DFT results

* Ca2HfGeO6 in P21/c, (001) surface, against: GaAs: band alignment (HSE06, as a correction to r2SCAN) (remark: from the mean of two faces 1.8 eV apart; about 1.4 eV more on a face of like energy) valence-band discontinuity ΔEv seen by holes from GaAs (HSE06 hybrid functional) 1.15 eV